First-principles data

CoSi2TaTi in No. 119 by MS0 => magnetic moment per atom 0.44 μ_B/atom
AgGd2Zn in No. 123, (001)-plane biaxial strain: -1% by r2SCAN meta-GGA => magnetic moment per atom 3.77 μ_B/atom
Ir3Co4Pt in P4mm by r2SCAN meta-GGA => magnetic moment per atom 1.24 μ_B/atom
BaNiO8Te2 in No. 148, all spins aligned parallel by r2SCAN meta-GGA => magnetic moment per atom 0.17 μ_B/atom